Calculated properties

Calculations on orthorhombic Li3BS3 (#62) (T = 300 K) with DFT-r2SCAN yield a κ_lat (a axis) of 3.3 W/m·K, a b-axis lattice thermal conductivity of 2.6 W/m·K and a κ_lat (c axis) of 3.0 W/m·K.
With DFT-r2SCAN, we obtain for triclinic Sr4Hf3SnO12 (#2) (T = 600 K) a phonon thermal conductivity of 2.4 W/m·K, an isotopically pure κ_ph of 2.4 W/m·K, a lattice thermal conductivity κ_L for 100 nm grains of 2.1 W/m·K, a lattice thermal diffusivity of 0.84 mm²/s, a C_V of 2.88 MJ/(m³ K) and a heat-capacity-weighted anharmonic linewidth (% of frequency) of 5.9.
Calculations on double perovskite Sr2GdNbO6 (T = 300 K) with DFT-r2SCAN yield a phonon thermal conductivity of 2.4 W/m·K, an isotopically pure κ_ph of 2.4 W/m·K, a lattice thermal conductivity κ_L for 100 nm grains of 2.0 W/m·K, a lattice thermal diffusivity of 1.0 mm²/s, a C_V of 2.39 MJ/(m³ K) and a heat-capacity-weighted anharmonic linewidth (% of frequency) of 3.8.
Calculations on monoclinic CeHo3S6 (#11) (T = 300 K) with DFT-r2SCAN yield a phonon thermal conductivity of 3.4 W/m·K, an isotopically pure κ_ph of 3.4 W/m·K, a lattice thermal conductivity κ_L for 100 nm grains of 2.3 W/m·K, a lattice thermal diffusivity of 2.1 mm²/s, a C_V of 1.64 MJ/(m³ K) and a heat-capacity-weighted anharmonic linewidth (% of frequency) of 1.7.
Calculations on orthorhombic NaTbGeO4 (#62) (T = 600 K) with DFT-r2SCAN yield a κ_lat (a axis) of 1.9 W/m·K, a b-axis lattice thermal conductivity of 2.7 W/m·K and a κ_lat (c axis) of 2.1 W/m·K.
Calculations on Mg2NiO3 (Immm) (at 300 K) with r2SCAN+U yield a κ_lat (a axis) of 35 W/m·K, a b-axis lattice thermal conductivity of 34 W/m·K and a κ_lat (c axis) of 28 W/m·K.
With DFT-r2SCAN, we obtain for Cr4SnSe8 (R-3m) (at 300 K) (remark: metallic, and in good metals electrons carry most of the heat; the lattice part leaves out scattering by electrons, so may be too high) a phonon thermal conductivity of 2.2 W/m·K, an isotopically pure κ_ph of 2.2 W/m·K, a lattice thermal conductivity κ_L for 100 nm grains of 1.7 W/m·K, a lattice thermal diffusivity of 1.3 mm²/s, a C_V of 1.70 MJ/(m³ K) and a heat-capacity-weighted anharmonic linewidth (% of frequency) of 2.0.
With r2SCAN+U, we obtain for Y2FeCrO6 (P21/c) (at 600 K) a phonon thermal conductivity of 3.4 W/m·K, an isotopically pure κ_ph of 3.4 W/m·K, a lattice thermal conductivity κ_L for 100 nm grains of 2.7 W/m·K, a lattice thermal diffusivity of 0.97 mm²/s, a C_V of 3.47 MJ/(m³ K) and a heat-capacity-weighted anharmonic linewidth (% of frequency) of 4.3.
With DFT-r2SCAN, we obtain for AgCuAl2S4 (I-42m) (at 300 K) a phonon thermal conductivity of 3.4 W/m·K, an isotopically pure κ_ph of 3.5 W/m·K, a lattice thermal conductivity κ_L for 100 nm grains of 2.4 W/m·K, a lattice thermal diffusivity of 1.9 mm²/s, a C_V of 1.84 MJ/(m³ K) and a heat-capacity-weighted anharmonic linewidth (% of frequency) of 3.3.
With r2SCAN+U, we obtain for hexagonal Fe2(SeO3)3 (#176) (T = 600 K) a κ_lat (a axis) of 0.99 W/m·K, a b-axis lattice thermal conductivity of 0.99 W/m·K and a κ_lat (c axis) of 2.9 W/m·K.
With DFT-r2SCAN, we obtain for orthorhombic LaBS3 (#33) (T = 300 K) a κ_lat (a axis) of 1.1 W/m·K, a b-axis lattice thermal conductivity of 1.6 W/m·K and a κ_lat (c axis) of 2.1 W/m·K.
With DFT-r2SCAN, we obtain for tetragonal ordered CuIn0.5Al0.5Se2 (#82) (T = 300 K) a κ_lat (a axis) of 5.0 W/m·K, a b-axis lattice thermal conductivity of 5.0 W/m·K and a κ_lat (c axis) of 5.2 W/m·K.